Calculated properties

Within optB86b-vdW, RuSrBa2S6 in No. 87 is found to have a magnetization M of 0.03 μ_B/atom.

Within LDA, Rh2FeTa3 in No. 123 (lattice fixed to that of Hf3FeRh2) is found to have a magnetization M of 0.20 μ_B/atom.

Within r2SCAN, IrFe4 in No. 87 is found to have a magnetization M of 2.40 μ_B/atom.

Within LDA, CrFeCoSn in F-43m is found to have a magnetization M of 0.75 μ_B/atom.

Mn2CaAs2 in No. 164 ((0001) biaxial strain, ε = +2%) was studied in MS2 (remark: not the ground state; doubtful: the run may have ended in a false, metastable or unconverged electronic or spin state), where its magnetization M equals 0.83 μ_B/atom.

Er3Sb2Te in No. 164 (lattice fixed to that of Y3Sb2Te) was studied in HSE06 (remark: doubtful: the cell isn't fully relaxed), where its magnetization M equals 1.38 μ_B/atom.

PbSnNi2O6 in No. 146 was studied in PBEsol+SOC, where its magnetization M equals 0.40 μ_B/atom.

Within MS1, CoGe in No. 62 (lattice fixed to that of CoSi) is found to have a magnetization M of 0.23 μ_B/atom.